Simulation summary

Task: estimate the r²SCAN result for a-HfSiO$_{4}$ with a crystalline Ti$_{3}$TaN$_{4}$ metal gate (remark: a learned potential made the glass).
Answer: work function of the parted electrode 2.746 eV and unrelaxed work of separation 1.049 J/m²

Task: estimate the r²SCAN+rVV10 result for a Tm(10$\bar{1}$0)/LiH(100) stack (remark: this method failed a lab check: work of separation).
Answer: work of separation 0.67 J/m²

As measured, Ag on ZrO2 has a work of adhesion of 0.43 J/m² (liquid metal).
Task: estimate the r²SCAN+rVV10 result for Ag(001) on ZrO2(210) (polar orthorhombic hafnia structure) (remark: this method failed a lab check: a work of adhesion's change between two substrates).
Answer: work of separation 0.86 J/m², work of adhesion (at most twice the metal's surface energy) 0.86 J/m² and contact angle 110 degrees

Q: What does HSE give for H as an interstitial at the interface of Au(001) on InP(001) (1.43×10¹⁴ per cm²) (remark: a coarse k-mesh; an idealized interface; the same calculation in r2SCAN failed its lab check on Si and Ge)?
A: The shift of the electron barrier (doped less clean) is -0.06 eV.

Task: estimate the r²SCAN+rVV10 result for a Tc(0001)/Ta$_{2}$O$_{5}$(100) stack (remark: this method failed a lab check: work of separation).
Answer: work of separation 1.80 J/m²

Q: What does dielectric-dependent PBE0 give for the a-Si$_{0.9}$Hf$_{0.1}$O$_{2}$/SiGe insulator-semiconductor interface (remark: a learned potential made the glass; this method failed its lab check)?
A: The calculated insulator gap is 9.132 eV.

Q: What does r²SCAN+rVV10 give for a Fe$_{3}$Si(110)/CrN(100) stack?
A: The shortest distance across is 1.96 Å and the interface dipole is 0.92 eV.

Q: What does r²SCAN+rVV10 give for cubic CuI(100)/MgGeAs$_{2}$(001) (remark: not checked against measurements)?
A: The valence offset (film less substrate) is 0.97 eV and the conduction offset (film less substrate) is 1.28 eV.

Q: What does dielectric-dependent PBE0 give for the a-Si$_{0.6}$Al$_{0.4}$O$_{1.8}$/monolayer WSe$_{2}$ insulator-semiconductor interface (remark: a learned potential made the glass; this method failed its lab check)?
A: The calculated insulator gap is 8.708 eV.

Q: What does r²SCAN+rVV10 give for the AlF$_{3}$(11$\bar{2}$0)–W(110) interface (remark: this method failed a lab check: a work of adhesion's change between two substrates)?
A: The work of separation is 0.64 J/m², the work of adhesion (at most twice the metal's surface energy) is 0.64 J/m² and the contact angle is 147 degrees.

Task: estimate the r²SCAN result for Pt-doped TiC(111)/4H-SiC(000$\bar{1}$) interface (Pt on Ti site) (3.05×10¹⁴ per cm²) (remark: a lone dopant may differ; an idealized interface; this method failed its lab check on Si and Ge).
Answer: segregation energy (from the interior of TiC) -0.65 eV and shift of the electron barrier (doped less clean) 0.96 eV

Q: What does r²SCAN+rVV10 give for an AlInP$_{2}$(001) [zincblende (100)]/TiO$_{2}$(100) [P4$_{2}$/mnm] stack?
A: The work of separation is 0.44 J/m², the shortest distance across is 2.17 Å and the interface dipole is -0.88 eV.